DFT results

At the r²SCAN level, the (132) surface of Mg2Rh3Si (space group Cmmm) shows a surface energy of 1.83 J/m2. According to r²SCAN, La3Mg7Ga4 (space group C2/m) has a volume of 23.8 Å³/atom. At the r2SCAN+rVV10 level, calcite-type InBO3 shows a density of 5.54 g/cm³, an energy above competing phases of -93 meV/atom and a cohesive energy of 5.84 eV/atom. At the r2SCAN+rVV10 level, Pr4BBr5 (space group C2/m, #12) shows a bulk modulus of 30 GPa.